Simulation summary

1. Cd3Se2Te (space group Imm2), (100) surface, 13.2 Å film: r2SCAN+SOC electron affinity 4.22 eV
2. NiBiSe (001) surface (space group P2_13), 6.1 Å thick film: LDA (remark: doubtful: it includes the strain energy of another functional's geometry) surface energy 0.70 J/m2
3. Hf4SbAs2P (space group P-6m2), Bi-for-Sb substitution, on 1 of 4 sublattice sites: PBEsol substitution energy 0.75 eV
4. LiInPb2O6 (space group R3), neutral In-on-Pb antisite defect (site 2 of 2), 30-atom supercell, referenced to the pure elements: r2SCAN formation energy -0.08 eV
5. CsTlSe2 (space group I4/mcm): LDA shear modulus (Hill average) 12.66 GPa, Young's modulus (Hill average) 32.43 GPa, elastic constant C11 41.91 GPa, elastic constant C12 13.42 GPa, elastic constant C13 12.10 GPa, elastic constant C33 67.24 GPa
6. CaTiF5 (space group C2/c), S-for-F substitution (site 1 of 3), on 1 of 20 sublattice sites: r2SCAN+rVV10 net spin moment of the cell 3 μB, largest spin moment on one atom 0.747 μB
7. In2Ga4P5As (space group P3m1), Si substituting for Ga (site 2 of 4), 1 in 16: optB88-vdW (remark: doubtful: it includes the strain energy of another functional's geometry) substitution energy 1.25 eV
8. Sc2MnS4 (space group C2/m), N-for-S substitution (4-fold site), on 1 of 16 sublattice sites: HSE06 theoretical widest gap near the Fermi level 1.148 eV, theoretical gap between filled and empty levels 0.631 eV, net spin moment of the cell 1 μB, largest spin moment on one atom 4.493 μB
9. Ta2Mo3CrC6 (space group P3m1), neutral interstitial C, 48-atom supercell, referenced to the pure elements: r2SCAN+SOC formation energy 0.20 eV
10. YWN3 (space group Pmc2_1), neutral interstitial N, 30-atom supercell, referenced to the pure elements: PET-OMat-S (machine-learned potential) formation energy 2.66 eV
11. BaCo2B2 (space group I4/mmm), neutral C in an interstitial position, periodic cell with 25 atoms: HSE06 density of states within about 0.4 eV of the Fermi level 0.267 states/eV per atom
12. AgAu3Sn (space group C2/c): HSE06 density of states within about 0.4 eV of the Fermi level 0.236 states/eV per atom